Computed values

Crystal & Symmetry & Case & Functional & Remark & Substitution energy [eV] \\
\hline
SnAu4Mg2 & C2/m, monoclinic & gold-site gallium (Ga_Au) (next to 8 Au and 6 Mg), 1-in-24 replacement & vdW-DF2 & doubtful: it includes the strain energy of another functional's geometry & -0.20 \\